## orthorhombic antimony selenide (100)/cubic beryllium selenide (100) interface
r²SCAN+rVV10 results
work per unit area to separate the interface into two free surfaces: 0.355 J m⁻²
d_min (film–substrate): 2.18 Å
interface dipole potential: -0.868 eV